Computed values

1. BeZnGe$_2$N$_4$ [I$\bar{4}$]: PET-OMat-S (machine-learned potential) bulk modulus 173 GPa
2. Sr2PdAl2Ga [P-6m2]: HSE06 bulk modulus 46 GPa
3. Mg7ZnGe4 [P-43m]: PET-OMAD-S (machine-learned potential) bulk modulus 52 GPa
4. IrPt$_2$Al$_2$ [P$\bar{3}$m1]: vdW-DF-cx bulk modulus 186 GPa
5. Nb$_3$CoAl$_3$Ga$_2$ [P$\bar{6}$2m]: PBEsol bulk modulus 157 GPa
6. LiScNiGe [F$\bar{4}$3m]: MACE-MPA-0+D3(BJ) (machine-learned potential) bulk modulus 120 GPa
7. MgWPd$_6$ [P4/mmm]: PET-OMAD-S (machine-learned potential) bulk modulus 180 GPa
8. V$_2$CdCl$_6$ [C2/m]: r2SCAN+D3(BJ) (remark: not the ground state) bulk modulus 25 GPa
9. TaPtTl [F$\bar{4}$3m]: PBEsol bulk modulus 172 GPa
10. ScZrPd6 [P4/mmm]: PBEsol bulk modulus 183 GPa
11. Cs$_2$Cd$_2$BrCl$_5$ [Cm]: PET-MAD-S 1.6 (machine-learned potential) bulk modulus 27 GPa
12. MoGeSi [C2/c]: PET-OMat-S (machine-learned potential) bulk modulus 168 GPa
13. ZnSn$_5$ [Cmmm]: PBEsol bulk modulus 55 GPa
14. BaCaAu$_2$P$_2$ [P$\bar{3}$m1]: PET-OMAD-S (machine-learned potential) bulk modulus 69 GPa
15. ScPtAl [P$\bar{6}$2m]: PET-MAD-S 1.6 (machine-learned potential) bulk modulus 112 GPa
16. Na2AgTlCl6 [R3]: PBEsol bulk modulus 30 GPa